Computed values

WTeSe [P63mc, No. 186], interstitial hydrogen (H_i) | the study of a defect (r2SCAN+rVV10, against HSE06's band edges) | defect formation energy (DFE) with E_F at the center of the band gap, under defect-favoring growth conditions 1.34 eV
Al2Ti7O15 [C2/m] | r²SCAN | shear modulus 95 GPa | modulus of elasticity in tension 249 GPa
Pb18Ti5WO36 [Cm, No. 8] | r2SCAN+rVV10 | crystallographic density D_x 8.36 g/cm³ | decomposition energy ΔE_d (compound minus competing phases) 128 meV atom⁻¹ | energy of cohesion 4.92 eV atom⁻¹
Mg3TeSe2 [Cmcm, No. 63] | r2SCAN+rVV10 | atomic volume 22.3 Å³ per atom
LiIn2GaAs2Te2 [P-4m2, No. 115] | HSE06 | calculated bandgap 1.21 eV
Al2UO6 (11-22) [P-31m, No. 162] | r²SCAN | semilocal ionization energy 7.67 eV | semilocal electron affinity χ = E_vac − E_C 6.02 eV
Bi2MgSe4 [Imma, No. 74] | r²SCAN | total magnetic moment per atom 0.00 μB/atom
Hf4Ti2C2N3 [C2/m, No. 12] | PBEsol | E_f -1.44 eV atom⁻¹
Ni25RhPd5AuGe30BAs [Pm, No. 6] | r²SCAN | atomic volume 13.8 Å³ per atom
Sr2SnGeTe4 [R-3m] | r²SCAN | total magnetic moment per atom 0.00 μB/atom
Nb5Ni6Sn6 [Cm, No. 8], interstitial hydrogen (H_i) | r²SCAN | volume change on inserting one H atom 2.5 Å3 | Δμ_tot of the cell upon incorporation of a single H atom 0.00 μ_B
Ca16LaCu31O64 [P-1] | r2SCAN+U | total magnetic moment per atom 0.00 μB/atom